Crystal & Space group & Functional & Result \\
\hline
SrAl$_2$H$_8$ & C2/m & DFT-r2SCAN & energy above hull 41 meV/atom; cohesive energy 2.76 eV/atom; density 1.90 g/cm³ \\
K$_4$SrSi$_3$O$_9$ & Ama2 & DFT-r2SCAN & hole mass (along a) 20 m_e \\